DFT results

formula; case; functional; remark; result
NH₂/NH-terminated amorphous Si₃N₄ (4.3 and 4.3 groups/nm², respectively) following the adsorption step Mo(cht)(CO)₃ → Mo(cht)(CO)₂* + CO; reaction Mo(cht)(CO)2* + H2 → MoH(cht)(CO)2* + H* (with that H on an atom that held the fragment), 1.16 nm² of surface per supercell; ωB97M-V//r2SCAN+rVV10; "not checked against measurements; its edge-sharing tetrahedra may be unusually reactive; one patch of a glass that a learned potential made; other bonds change too; the reference surface relaxed to a lower form; the slab has a lower form"; reaction energy with the products still adsorbed, referenced to the separated reactants 0.54 eV
a-Al₂O₃ slab with 7.2 surface OH per nm²; reaction OH* + PhCOOH → C7H5O2* + H2O (PhCOOH = benzoic acid), 1.11 nm² of surface per supercell; rev-vdW-DF2//r2SCAN+rVV10; "not checked against measurements; one patch of a glass that a learned potential made; the slab has a lower form"; reaction energy with the products still adsorbed, referenced to the separated reactants -1.07 eV
CH₃O(a) → CH₃(a) + O(a) on the Ir(211) facet; -; r2SCAN+rVV10//rev-vdW-DF2; not checked against measurements; energy change of the surface reaction, each species adsorbed on its own -0.82 eV
reaction Ru(hfac)2(CO)2* → Ru(hfac)2(CO)* + CO* on Ru(0001); hfac: hexafluoroacetylacetonate; optB88-vdW//rev-vdW-DF2; this method puts whole depositions too far uphill; energy change of the surface reaction, each species adsorbed on its own -1.46 eV
MoHCl₃(a) → MoCl₃(a) + H(a) on the Mo(110) facet; -; optB88-vdW//rev-vdW-DF2; this method puts whole depositions too far uphill; energy change of the surface reaction, each species adsorbed on its own 0.51 eV
reaction RhH* + H* → Rh* + H2* on Si-terminated MnP-type RhSi(011) (axes b < a < c); -; RPBE//rev-vdW-DF2; this method puts whole depositions too far uphill; energy change of the surface reaction, each species adsorbed on its own 0.53 eV
reaction SiH4* → SiH3* + H* on Si-terminated ZrSi2(021) (axes c < a < b); -; RPBE//rev-vdW-DF2; not checked against measurements; energy change of the surface reaction, each species adsorbed on its own -1.23 eV
the reaction CH3C(O)NCH2* + O* → CH3C(O)NCH* + OH* on Ni(111); -; r2SCAN+rVV10//rev-vdW-DF2; not checked against measurements; energy change of the surface reaction, each species adsorbed on its own 0.14 eV